r2SCAN+rVV10 gives Be,O-codoped wurtzite Al0.75Sc0.25N with 8.33% of the cation sites occupied by Be and 8.33% of the anion sites by O (cell and ions relaxed to zero stress, single Al32Sc12Be4N44O4 SQS cell) (remark: not checked against measurements) a lattice parameter a of 3.217 angstrom and a cell parameter c of 4.950 angstrom. RPBE on rescaled r2SCAN geometries predicts that a freestanding 1.94 nm (100) film of RuAl (Pm-3m, cubic) (13-layer slab, Al-terminated on both sides) (remark: not checked against measurements) has an E − E_bulk per atom (0 K, μ of excess atoms set to that of metallic Al) of 0.052 eV atom⁻¹ and a 0 K surface excess energy per nominal area with a metallic Al reservoir for off-stoichiometric atoms of 0.59 J m-2. r2SCAN+rVV10 predicts that the reaction Mo(cht)(CO)3 → Mo(cht)(CO)2* + CO (Mo(cht)(CO)3 = tricarbonyl(cycloheptatriene)molybdenum) on amorphous Si3N4 film surface with NH2 and NH site densities of 4.3 and 4.3 nm⁻², respectively (in-plane cell area 1.16 nm²) (remark: its edge-sharing tetrahedra may be unusually reactive; one patch of a glass that a learned potential made; the slab has a lower form) has an interatomic distance across the newly formed Mo–N bond in the relaxed product of 2.28 angstrom. transition-state theory on rev-vdW-DF2//r2SCAN+rVV10 gives tetrakis(dimethylamido)hafnium adsorbed on a full inhibitor layer of (dimethylamino)trimethylsilane (bound by SiMe3(NMe2) → SiC5H14N* + ½ H2; 2.0 per nm²), less one molecule per cell, on pristine Mo(110) (1.54 nm² surface unit cell, gas-phase pressure of 10 Pa) (remark: not checked against measurements; with estimated vibrations) a log10 of the equilibrium site occupancy (fraction of sites) by the intact molecule at 250 °C, neglecting reactions of 0.0.